Compound, System, Theory, Remark, Result
"As dangling bond (backed by one Al, one Ga and one In) near the interface of Al2O3 on As-terminated In0.5Ga0.5As(001)", "1.0 Å into the In0.5Ga0.5As from interface 2, the lower As-terminated (001) face of In0.5Ga0.5As against Al2O3, total charge 0, reaction: As-H + NH3 → As-NH2 + H2", r2SCAN+rVV10, one path at one site in one model; not checked against measurements, IS energy vs. isolated neutral passivated site + NH3(g) -0.16 eV; transition-state energy relative to the isolated neutral passivated site and gas-phase NH3 2.14 eV; final-state energy relative to the isolated neutral passivated site and gas-phase NH3 1.21 eV
dangling bond of N3≡Ga• type near the SiO2 interface with both polar faces of GaN, "0.7 Å into the GaN from interface 1, the Ga face, (0001), of GaN against SiO2, total charge 0, reaction: among the atoms of Ga-H + NH3, a step that breaks Ga-H and N-H and forms Ga-N and H-H", RPBE, one path at one site in one model; not checked against measurements, IS energy vs. isolated neutral passivated site + NH3(g) -0.72 eV; final-state energy relative to the isolated neutral passivated site and gas-phase NH3 0.46 eV